First-principles data

Within LDA, Hf₀.₅Zr₀.₅O₂ + 6.25 at.% Ge (cation basis), orthorhombic Pbca, antipolar (clamped to the polar phase's (001) plane at +2% biaxial strain, in its own lowest orientation, one quasi-random Hf15Zr15Ge2O64 cell) (remark: not checked against measurements) is found to have a shortest axis of the pseudocubic unit cell of 4.866 Å, an intermediate edge length of the pseudocubic cell of 5.076 Å and a longest pseudocubic lattice parameter of 5.318 Å.
the gas-phase dissociative ionization e⁻ + GeMe → Ge + CH3⁺ + 2 e⁻ was studied in PBE0-D3(BJ)//ωB97X-D3(BJ) (remark: not checked against measurements; an atom's spin-orbit lowering may be too small), where its thermochemical onset at 0 K equals 12.59 eV.
An Al_C center in cubic diamond (carbon) (charge +1, 2 unpaired electrons, no free-carrier scattering, 1e20 defects/cm³) was studied in r²SCAN + T-matrix and Boltzmann transport (remark: this method missed its lab check on dopants that give free carriers; leaves out scattering by the defect's spin or reorientation; rough, as its spin state depends on the k-points; sensitive to a small gap between the defect's levels), where its average inverse relaxation time for phonon-defect scattering at 4 THz equals 0.60 ns⁻¹, its average inverse relaxation time for phonon-defect scattering at 6 THz equals 3.7 ns⁻¹, its average inverse relaxation time for phonon-defect scattering at 8 THz equals 20 ns⁻¹, its average inverse relaxation time for phonon-defect scattering at 12 THz equals 280 ns⁻¹, its average inverse relaxation time for phonon-defect scattering at 16 THz equals 160 ns⁻¹ and its average inverse relaxation time for phonon-defect scattering at 24 THz equals 120 ns⁻¹.
Within PBE0-D3(BJ)//ωB97X-D3(BJ), the gas-phase ion-pair formation e⁻ + BMe2(OMe) → BMe2⁺ + OCH3⁻ + e⁻ (remark: not checked against measurements) is found to have a thermochemical onset at 0 K of 10.29 eV.